Simulation summary

Formula  Symmetry  Case  Theory  Remark  Result
In2O3 in the amorphous phase  -  H atom (of a hydroxyl; nearest O at 1.027 and 1.44 Å; its O has In at 2.11 Å (which has 5 O), In at 2.25 Å (4 O), In at 2.46 Å (5 O)) at interstitial H (charge -1; as a hydroxyl; nearest metals In at 2.5 Å, In at 2.7 Å, In at 2.8 Å, In at 2.9 Å and In at 2.9 Å)  LAK on r²SCAN geometries  such values missed their lab check, which had only other elements; a learned potential made the glass; it may ionize in a larger cell; metals trap two of the electrons, and in HSE06 such forms are almost never as stable as charge +1; includes a lasting rearrangement of the glass  C_Q (e²qQ/h) of ²H 0.134 MHz; ηQ 0.08
freestanding (112)-oriented tetragonal Hf0.5Zr0.5O2 (P42/nmc) thin film with a thickness of 8 cation layers  -  indexed on a 3.6 × 3.6 × 5.2 Å cell, Hf and Zr in alternate planes, at -1.5% biaxial strain, bare  HSE06 on r²SCAN+rVV10 geometries  this method missed its lab check; the k-mesh can miss a band edge  mean bulk-based ionization potential (IP) of the top and bottom surfaces 8.02 eV
amorphous In-Zn oxide (In:Zn = 1:3)  -  O atom (of a hydroxyl; neighbours Zn at 2.09 Å (which has 4 O), In at 2.19 Å (6 O), In at 2.34 Å (6 O); H at 0.986 Å; 0.99 Å from the defect) at interstitial H (charge +1; as a hydroxyl; nearest metals Zn at 2.4 Å, Zn at 2.4 Å, Zn at 2.6 Å, In at 2.6 Å and In at 2.9 Å)  HSE06 ΔSCF on r²SCAN geometries  a learned potential made the glass; without the cell's charged background, about 0.2 eV higher per unit of positive charge  oxygen 1s core-level binding energy minus its mean value in the film without defects 1.90 eV
(101) face of alpha-cristobalite SiO2 carrying 4.9 hydroxyls per square nanometre as single silanols  -  Sb atom (in C6H18BiClSbSi2; bonded to 2 Si and Bi) of the adsorbed product of the step O-BiCl2* + Sb(SiMe3)3 → O-BiCl(Sb(SiMe3)2)* + SiMe3Cl (earlier: BiCl3 binds at O-H and loses Cl as HCl), coverage 0.61 per nm²  r²SCAN ΔSCF on r²SCAN+rVV10 geometries  its lab check passed, but had no case like this; its calibration, in a metal, may not carry over; the product may have lower forms; less sure, as electrons probably drifted into a level that the hole pulls down  Sb 3d5/2 core ionization energy (relative to the vacuum level of the surface with no adsorbate, calibrated using one experimental peak) 533.15 eV
an extra Sn atom in amorphous La2O3  -  Fermi level at mid-gap  DFT (r2SCAN)  not checked against measurements; a learned potential made the glass  thermodynamically stable charge state 2 e
the reaction CoO(Me-amd)* → CoO* + Me-amd* on Co(0001)  -  Me-amd: N,N'-dimethylacetamidinate  harmonic transition-state theory on rev-vdW-DF2  this method missed its lab check on barriers; the saddle has no imaginary mode on a rigid slab  log10(k1/s⁻¹), forward step, T = 200 °C 4.6; log10(k1/s⁻¹), forward step, T = 300 °C 5.9; log10(k1/s⁻¹), forward step, T = 400 °C 6.9; log10 of the reverse rate constant in s⁻¹ at 300 °C, per site at unit coverages 9.2
a (001) superlattice of perovskite SrTiO3 and SrHfO3  -  2 and 2 cation planes in turn, stress-free, space group Pmc21, pseudocubic axes a ≤ b  r²SCAN+rVV10  not checked against measurements  unit cell parameter a 4.005 angstrom; lattice constant b 4.005 angstrom; length of lattice vector c 3.977 angstrom; V/Z 63.80 Å^3; average bond angle at the anions bridging octahedra 162.3 deg; maximum deviation of the cell angles from 90° 0.1 deg
amorphous In-Ga-Zn oxide (In:Ga:Zn = 1:4:1)  -  Zn atom (bonded to 4 O; 3.97 Å from the defect) at an O vacancy holding one H (charge +1; as H on metal; the missing O was bonded to 2 Ga and 1 Zn; nearest metals Zn at 1.6 Å, Ga at 1.7 Å, Ga at 3.1 Å, Ga at 3.1 Å and Ga at 3.3 Å)  DFT (r2SCAN)  such values missed their lab check; a learned potential made the glass  ⁶⁷Zn quadrupole coupling constant (C_Q) 22.6 MHz; ηQ 0.39
HfO2 in the tetragonal P42/nmc phase with 6.25% magnesium and 12.5% niobium substitution on the cation sublattice  -  stress-free, one quasi-random Hf26Nb4Mg2O64 cell  HSE06 on r²SCAN+rVV10 geometries  the same calculation in r2SCAN+rVV10 missed its lab check; the tetragonal cell is distorted, and is tetragonal only on average  energy relative to the polar o-phase (Pca2_1) 46.2 meV per formula unit
tetragonal Ru2Al3  I4/mmm, #139  vacancy-assisted Sc migration, on Ru's site, paired with a vacancy of Ru  optB86b-vdW on r²SCAN geometries  not checked against measurements; a structure wasn't relaxed in its final electronic state; an upper bound; activation energies built on it missed their lab check  activation energy for migration within the (001) plane 2.94 eV; Em (3D), upper bound 8.33 eV; E_saddle,max (solute hops) − E_min (solute–vacancy pair) 2.36 eV
the aqueous equilibrium [B(C3H3O4)(OH)2(H2O)] ⇌ [B(C3H2O4)(OH)2]⁻ + H2O + H⁺  -  ligand, in any protonation state: malonate  r²SCAN-D4/SMD//B3LYP-D4 with no outer waters and a literature proton hydration energy  the same calculation in ωB97M-V/SMD missed its lab check; the method's mean absolute error on like measurements is 4.0 log units  pK_a at 25 °C -5.4
perovskite-type BaZrO3 in which 1 Ba are replaced by Bi and 1 Ba by K, per 8 formula units  -  lowest arrangement found, stress-free, space group Pm  HSE06 on r²SCAN+rVV10 geometries  not checked against measurements  calculated band-gap energy 4.80 eV